distorted, bare (100) slab of cubic TaN, surface Ta atom (bonded to H and 5 N; 0.5 Å below the adsorbate-free surface's top heavy atom) beside reacted H2S (split into SH (on Ta) and H (on Ta)), at a coverage of 0.65/nm² by r²SCAN on r²SCAN+rVV10 geometries (remark: the thin slab distorts; the surface is metastable, as it has a lower form; other products may be lower) => ground-state QTAIM charge of Ta 2.02 e, Bader atomic charge q(Ta) in the core-hole final state, hole charge counted 1.48 e
an extra Ta atom in amorphous Ta4N, relaxed from the largest voids, mean over sites by DFT-r2SCAN (remark: a learned potential made the glass) => QB(Ta) at the TS of the lowest-Ea hop 0.32 e, Bader volume of Ta at the transition state of the easiest hop 17.8 Å^3, atomic magnetic moment of Ta at the saddle of the minimum-barrier hop 0.0 μ_B, distance from Ta to its nearest atom at the easiest hop's saddle 2.24 angstrom